Q: What does PBEsol + non-self-consistent spin-orbit coupling on rescaled r2SCAN geometries give for a free-standing 1.48 nm diameter [100] nanowire of orthorhombic HfSi2 (space group #63) (longitudinal transport at 300 K, one 39-atom Hf13Si26 unit per period) (remark: not checked against measurements; partly reconstructed from the ideal cut)?
A: The ballistic conductance at E − EF = -0.2 eV is 4.99 G₀, the ballistic conductance at E − EF = -0.1 eV is 3.92 G₀, the ballistic conductance at E − EF = +0.1 eV is 5.12 G₀ and the ballistic conductance at E − EF = +0.2 eV is 5.49 G₀.

Task: estimate the r²SCAN result for a free-standing 0.61 nm diameter [10-10] nanowire of trigonal Al3Ni2 (space group #164) (longitudinal transport at 300 K, one 15-atom Al9Ni6 unit per period) (remark: not checked against measurements).
Answer: ballistic conductance Gb 2.05 G₀, ballistic conductance per unit cross-sectional area 0.545 ×10¹⁵ S/m², bulk-normalized ballistic conductance per area 0.947 and conductivity ratio σ/σ_bulk assuming equal, constant relaxation times 0.767

Task: estimate the RPBE on rescaled r2SCAN geometries result for a free-standing 0.47 nm diameter [100] nanowire of Cu3Al (space group Pmmn) (with the a axis shorter than b, 6 atoms per repeat, as Al2Cu4, 300 K, current along the wire) (remark: not checked against measurements).
Answer: ballistic conductance Gb 4.00 G₀, ballistic conductance per unit cross-sectional area 1.72 ×10¹⁵ S/m², bulk-normalized ballistic conductance per area 1.70 and conductivity ratio σ/σ_bulk assuming equal, constant relaxation times 1.59